compound, space group, system, functional, remark, result
BeCu2SiTe4, I-42m, -, HSE06 hybrid DFT, -, calculated max. energy gap near EF 0.854 eV; calculated energy gap between occupied and unoccupied states 0.854 eV
C9Ge5Si2, Pm, "neutral carbon-site vacancy (VC) (site 8 of 9), 32-atom cell, from the pure elements", HSE06 hybrid DFT, doubtful: it includes the strain energy of another functional's geometry, formation energy 0.05 eV
Ag3AsS4 (silver thioarsenate), Pmn2_1, "sodium incorporated on the silver sublattice (NaAg) (site 2 of 2), 1 in 12", r2SCAN meta-GGA, -, cell length a 7.827 Å; lattice constant b 7.031 Å; c 6.642 Å; avg. dopant–NN distance (4 neighbors) 2.687 Å; relative change in volume per atom 1.035 %
Sr2ZnNBi, P21/m, "Se substituting for Bi, 1 in 6", DFT-LDA, doubtful, net spin magnetic moment per cell 0.004 μ_B; maximum local spin moment 0.000 μ_B
hcp Fe, P63/mmc, "Rh substituting for Fe, 1 in 36", r2SCAN meta-GGA, "doubtful: the cells may be in different spin or electronic states, so their differences needn't come from the stated change", net spin magnetic moment per cell 91.53 μ_B
Ti3Ga, Pm-3n, "neutral Ga vacancy, 32-atom cell, Ga-rich", r2SCAN+SOC, -, formation energy 4.09 eV
Bi2MgZr6, P-62m, "(10-10)-oriented surface, 13.5 Å film", r2SCAN meta-GGA, -, mean density of states in a window of roughly ±0.2 eV centred on EF 0.931 states/eV per atom
Al6CaPt4, P-6m2, "mercury incorporated on the aluminum sublattice (HgAl) (5-fold site), 1 in 18", optB88-vdW, doubtful: it includes the strain energy of another functional's geometry, energy of substitution 2.11 eV